Computed values

Within r²SCAN, orthorhombic Pd6Cu5Bi (space group #65) is found to have an electrons per atom (filled shells, Pd 4d) of 9.4, a band centre from the Fermi level (filled shells, Pd 4d) of -2.86 eV, an electrons per atom (filled shells, Cu 3d) of 9.8, a band centre from the Fermi level (filled shells, Cu 3d) of -2.23 eV, an electrons per atom (filled shells, Bi 6s) of 1.7 and a band centre from the Fermi level (filled shells, Bi 6s) of -11.66 eV. cubic InTaF6 (space group #225) was studied in r²SCAN, where its electrons per atom (filled shells, In 5s) equals 2.0, its band centre from the valence band top (filled shells, In 5s) equals -0.46 eV, its electrons per atom (filled shells, In 5p) equals 0.3, its band centre from the valence band top (filled shells, In 5p) equals -4.82 eV, its electrons per atom (filled shells, Ta 5d) equals 2.0 and its band centre from the valence band top (filled shells, Ta 5d) equals -5.57 eV. Within r²SCAN, tetragonal Y2HfAlN (space group #123) is found to have an electrons per atom (filled shells, N 2p) of 4.1 and a band centre from the Fermi level (filled shells, N 2p) of -4.47 eV. Within r²SCAN+rVV10, monoclinic K3Cr2VTe6 (space group #12) is found to have an electrons per atom (filled shells, K 3p) of 6.0, a band centre from the Fermi level (filled shells, K 3p) of -14.64 eV, an electrons per atom (filled shells, Cr 3d) of 4.8, a band centre from the Fermi level (filled shells, Cr 3d) of -2.16 eV, an electrons per atom (filled shells, V 3d) of 3.7 and a band centre from the Fermi level (filled shells, V 3d) of -1.44 eV. monoclinic Au2InSn (space group #6) was studied in r²SCAN, where its electrons per atom (filled shells, Au 5d) equals 9.6, its band centre from the Fermi level (filled shells, Au 5d) equals -5.03 eV, its electrons per atom (filled shells, In 5s) equals 1.4, its band centre from the Fermi level (filled shells, In 5s) equals -5.20 eV, its electrons per atom (filled shells, In 5p) equals 2.0 and its band centre from the Fermi level (filled shells, In 5p) equals -3.92 eV. tetragonal GaSnMoO6 (space group #102) was studied in r²SCAN+U, where its electrons per atom (filled shells, Ga 4s) equals 0.5, its band centre from the valence band top (filled shells, Ga 4s) equals -6.26 eV, its electrons per atom (filled shells, Ga 4p) equals 0.7, its band centre from the valence band top (filled shells, Ga 4p) equals -4.32 eV, its electrons per atom (filled shells, Sn 5s) equals 0.6 and its band centre from the valence band top (filled shells, Sn 5s) equals -6.84 eV. tetragonal Sc2CoPt9 (space group #123) was studied in r²SCAN, where its electrons per atom (filled shells, Sc 3d) equals 1.9, its band centre from the Fermi level (filled shells, Sc 3d) equals -3.19 eV, its electrons per atom (filled shells, Co 3d) equals 7.5, its band centre from the Fermi level (filled shells, Co 3d) equals -3.02 eV, its electrons per atom (filled shells, Pt 5d) equals 9.0 and its band centre from the Fermi level (filled shells, Pt 5d) equals -3.47 eV. Within r²SCAN, tetragonal Ba6Cu3N5 (space group #105) is found to have an electrons per atom (filled shells, Ba 5p) of 5.9, a band centre from the valence band top (filled shells, Ba 5p) of -13.15 eV, an electrons per atom (filled shells, Cu 3d) of 9.5, a band centre from the valence band top (filled shells, Cu 3d) of -2.87 eV, an electrons per atom (filled shells, N 2p) of 4.7 and a band centre from the valence band top (filled shells, N 2p) of -1.97 eV. hexagonal Sc6FeGa2 (space group #189) was studied in r²SCAN, where its electrons per atom (filled shells, Ga 4p) equals 2.8 and its band centre from the Fermi level (filled shells, Ga 4p) equals -1.73 eV. cubic Fe7Al4Ge6 (space group #229) was studied in r²SCAN, where its electrons per atom (filled shells, Fe 3d) equals 6.9, its band centre from the Fermi level (filled shells, Fe 3d) equals -2.43 eV, its electrons per atom (filled shells, Al 3p) equals 2.1, its band centre from the Fermi level (filled shells, Al 3p) equals -5.09 eV, its electrons per atom (filled shells, Ge 4s) equals 1.4 and its band centre from the Fermi level (filled shells, Ge 4s) equals -9.27 eV. Within r²SCAN, tetragonal ordered ScGa0.5Al0.5 (space group #123) is found to have an electrons per atom (filled shells, Al 3p) of 2.4 and a band centre from the Fermi level (filled shells, Al 3p) of -2.76 eV. orthorhombic Rh2IrPt (space group #47) was studied in r²SCAN, where its electrons per atom (filled shells, Rh 4d) equals 8.2, its band centre from the Fermi level (filled shells, Rh 4d) equals -3.14 eV, its electrons per atom (filled shells, Ir 5d) equals 7.8, its band centre from the Fermi level (filled shells, Ir 5d) equals -3.74 eV, its electrons per atom (filled shells, Pt 5d) equals 8.8 and its band centre from the Fermi level (filled shells, Pt 5d) equals -3.94 eV.